DFT results

HSE gives Hf2Zr2Co4ZnCd [C2] a calculated bandgap of 0.00 eV.

r²SCAN gives PtHgS2 [P3m1, trigonal] a directionally averaged hole effective mass (harmonic mean) of 0.462 m_e.

r2SCAN+D4 predicts that Ag5Cu3 [P4/mmm, tetragonal] (uniaxially strained by -0.75% along [110]) has a calculated bandgap of 0.00 eV.

N12 predicts that In2AlBAs4 [Amm2, orthorhombic] (biaxial ε_∥ = +2.25%, (001) plane) (remark: without LO-TO splitting) has a maximum zone-center phonon frequency (no LO-TO splitting) of 513 cm⁻¹.

HSE predicts that V4CP2N [P-3m1, trigonal] has a calculated bandgap of 0.00 eV.

GGA-PBEsol predicts that Ag2Cu2TiS4 [I-42m] (remark: doubtful) has an electron band mass of 0.87 m_e.

GGA-PBEsol predicts that wurtzite indium(III) antimonide [P63mc, hexagonal] (strained +5.4% in shear between [1-100] and [0001]) has a lowest zone-center optical phonon frequency (negative if imaginary) of 27.39 cm⁻¹.

HSE gives iron monoaluminide (FeAl) [Imma, orthorhombic] (pressure: 6 GPa) (remark: doubtful: the cells may differ in a second way, such as a distortion that only some of them made, so their differences needn't come from the stated change; without LO-TO splitting) a maximum zone-center phonon frequency (no LO-TO splitting) of 366 cm⁻¹.

HSE gives VWCu2 [Cmmm, orthorhombic] a volume per atom of 13.2 A^3/atom.

rMS-RPBEl predicts that Ni5SiP [P4/mmm] (remark: doubtful: it includes the strain energy of another functional's geometry) has a formation energy of -0.49 eV per atom.

PET-OMat-S (machine-learned potential) predicts that Mg2PdIn [P4/mmm] has a formation energy of -0.37 eV per atom.

r²SCAN predicts that RbAuS2 [Pmmm, orthorhombic] (with the lattice vectors of KAuS2) has an average nearest-neighbour interatomic distance of 2.600 Å and an average nearest-neighbor distance at the 14-coordinate Rb site of 3.567 Å.

r2SCAN+SOC gives La2ScSi2 [Immm, orthorhombic] a volume per atom of 25.8 A^3/atom.

GGA-PBEsol predicts that ordered GeS0.125Se0.375Te0.5 [R-3m, rhombohedral] has a formation energy of -0.15 eV per atom.

r²SCAN gives ordered ScSe0.5S0.5 [P63/mmc, hexagonal] an electronic DOS in a window of about ±0.2 eV centered on the Fermi energy of 0.374 states/eV per atom and a total-energy difference E − E_R3m of -38.48 meV atom⁻¹.

r2SCAN+D3(BJ)-ATM gives Rb3Sc2AlSb3H3 [R3, rhombohedral] a maximum zone-centre phonon frequency ω_max of the modelled cell of 1622 cm⁻¹ and a ΔE_mix vs. P3m1 RbScSbH and P3m1 RbAlSbH of 17.12 meV atom⁻¹.

PET-MAD-S 1.6+D3(BJ) (machine-learned potential) predicts that ordered GaAs0.2Sb0.8 [Cm, monoclinic] has a lowest zone-center optical phonon frequency (negative if imaginary) of 56.64 cm⁻¹.

GGA-PBEsol predicts that MgFe2O3 [C2/m, monoclinic] (remark: not the ground state) has a volume per atom of 9.4 A^3/atom.

HISS predicts that Na2HgSiSe4 [I-42m] has a lowest zone-center optical phonon frequency (negative if imaginary) of 33.04 cm⁻¹.

DD-r2SCANH gives Ga3AlN4 [P3m1] (+1.2% biaxial strain in the (0001) plane) a calculated bandgap of 4.01 eV. In experiments on Al0.25Ga0.75N (alloy, amorphous), the optical gap is 4.1 eV (film, from transmission cutoff near 300 nm, UV-visible transmission).

GGA-PBEsol gives LaScIn [P4/nmm, tetragonal] a stiffness matrix element C33 of 68.25 GPa, a stiffness matrix element C44 of 1.57 GPa, an intraband plasma frequency ω_p (isotropic average) of 2.491 eV, an ω_p (basal plane) of 2.136 eV, a c-axis Drude plasma frequency of 3.082 eV and a ρ × λ (directional average) of 14.23 10⁻¹⁶ Ω m².

GGA-PBEsol predicts that PbTiF6 [Fm-3m, cubic] (uniaxially strained by +1.5% along [001]) has a volume per atom of 20.3 A^3/atom.

SevenNet-l3i5 (machine-learned potential) gives MgHfCoGa [F-43m, cubic] a lowest zone-center optical phonon frequency (negative if imaginary) of 41.90 cm⁻¹.

BEEF-vdW predicts that Y4Zr2CN5 [C2/m, monoclinic] has a formation energy of -1.50 eV per atom.

r²SCAN gives Sr2PdPtSn6 [Amm2, orthorhombic] a density ρ of 7.505 g/cm^3, an average nearest-neighbour interatomic distance of 2.824 Å, an a-axis lattice constant of 6.872 Å, a b of 6.845 Å, a unit-cell edge length c of 11.19 Å and a mean separation ⟨d⟩ between palladium and its 5 closest neighbors of 2.664 Å.

HSE03 predicts that W2MoGeC4 [P3m1, trigonal] (biaxial ε_∥ = +0.5%, (11-20) plane) has an electronic DOS in a window of about ±0.2 eV centered on the Fermi energy of 0.374 states/eV per atom, a strain-induced change in total energy of 0.591 meV atom⁻¹ and an average of the two in-plane principal stresses (tension taken as positive) of 1.782 GPa.

r²SCAN predicts that BaRaSr4S6 [C2/m, monoclinic] has a directionally averaged hole effective mass (harmonic mean) of 0.588 m_e, a maximum zone-centre phonon frequency ω_max of the modelled cell of 258.6 cm⁻¹ and a ΔE_mix vs. P-3m1 RaSr2S3 and P-3m1 BaSr2S3 of 1.385 meV atom⁻¹.

r²SCAN predicts that VPd2Al [Fm-3m, cubic] (remark: not the ground state) has a volume per atom of 14.6 A^3/atom.

r2SCAN+rVV10 gives silicon carbide (SiC) [P-6m2, hexagonal] (uniaxially strained by -1% along [11-20]) a strain-induced change in total energy of 2.187 meV atom⁻¹ and an axial stress under uniaxial loading (tensile positive) of -4.992 GPa.

MACE-MPA-0 (machine-learned potential) predicts that V4AuGa [Cmmm, orthorhombic] has a lowest zone-center optical phonon frequency (negative if imaginary) of 44.09 cm⁻¹.

DFT-LDA predicts that InMnSn [P4/nmm, tetragonal] has a volume per atom of 19.2 A^3/atom.

r²SCAN gives ordered In0.75Al0.25As0.5Sb0.5 [Cmm2, orthorhombic] (uniaxially strained by +0.5% along [010]) a volume per atom of 30.3 A^3/atom.